Simulation summary

bixbyite In2O3 (Ia-3), interstitial O, charge -1, spin 1/2, about C1 symmetry, nucleus: In with 7 O at 2.14 to 2.38 Å, 2.38 Å from the atom with the most spin by DD-PBE0 on HSE06 geometries (remark: this charge is never the stable one; the isotropic part lacks core polarization) → indium-115 isotropic HFC constant -154 MHz, anisotropic ¹¹⁵In hyperfine interaction constant b (A∥ = a + 2b) 4.49 MHz
InGaZnO4 (P2/m), S on O's site, Ga and Zn ordered in rows, charge +1, spin 1/2, on the O site with 2 Ga and 2 Zn at a mean 2.03 Å, about Cs symmetry, nucleus: In with 6 O at 2.14 to 2.24 Å, 4.64 Å from the atom with the most spin, mean of 2 alike by hybrid DFT (HSE06) (remark: this charge is never the stable one; the isotropic part lacks core polarization) → indium-115 isotropic HFC constant -23.9 MHz, anisotropic ¹¹⁵In hyperfine interaction constant b (A∥ = a + 2b) 0.66 MHz